Calculations on a substitutionally disordered alloy of Sn0.75V0.25O2 [P42/mnm] with r²SCAN+U yield a mean abs. μ_spin in V spheres of 0.84 μB. Calculations on a substitutionally disordered alloy of Y0.75Lu0.25NiO3 [Pnma] with r²SCAN+U yield a mean abs. μ_spin in Ni spheres of 1.15 μB and a mean abs. μ_spin in O spheres of 0.06 μB. Calculations on a substitutionally disordered alloy of Mn0.767Mo0.233B [Cmcm] with r2SCAN yield a mean abs. μ_spin in Mn spheres of 2.46 μB, a mean abs. μ_spin in Mo spheres of 0.05 μB and a mean abs. μ_spin in B spheres of 0.08 μB. Calculations on a substitutionally disordered alloy of Fe0.75Ni2.25Ge [Pm-3m] with r2SCAN yield a mean abs. μ_spin in Ni spheres of 0.13 μB, a mean abs. μ_spin in Fe spheres of 2.71 μB and a mean abs. μ_spin in Ge spheres of 0.05 μB. Calculations on a substitutionally disordered alloy of Sr2V0.75Sn0.25O4 [I4/mmm] with r²SCAN+U yield a mean abs. μ_spin in V spheres of 0.78 μB. Calculations on a substitutionally disordered alloy of Cr0.048Hf0.952Se2 [P-3m1] with r²SCAN+rVV10 yield a mean abs. μ_spin in Cr spheres of 2.89 μB. Calculations on a substitutionally disordered alloy of Ta0.5Sc0.5CoGe [Pnma] with r2SCAN yield a mean abs. μ_spin in Co spheres of 0.87 μB. Calculations on a random alloy of Ca4Ir0.25Pd0.75O6 [R-3c] with r2SCAN yield a mean abs. μ_spin in Ir spheres of 0.46 μB.